Computed values

At the GGA-PBE level, the K$_{2}$Zr$_{3}$Se$_{6}$ (001) surface [C2/m] (another cut of the same face) shows an E$_{surf}$ of 0.5 J/m².
At the r2SCAN+D4 level, Al$_{2}$SeS [P2/m] shows a mass per unit volume of 2.90 g/cm³ and a signed distance to the hull of all other phases (positive above) of 37 meV per atom.
At the VASP (PBE) level, Al$_{15}$Ga$_{21}$N$_{36}$ containing carbon as an impurity shows a defect level (VBM = 0) of 0.6778 eV, a classical barrier for hole capture of 0.109 eV, a DLTS peak temperature T$_{m}$ of 300 K and an E$_{PL}$ of 3.19 eV.
According to r²SCAN, PrFe2P2 [I4/mmm] (remark: 4f moments left out) has a maximum magnetic moment on an individual atom of 2.31 Bohr magnetons, a net magnetization of 0.00 T, a modulus of the electron spin polarization P(E$_{F}$) of 0.0 % and an E(lowest non-FM order) − E(FM) of -79 meV per magnetic atom.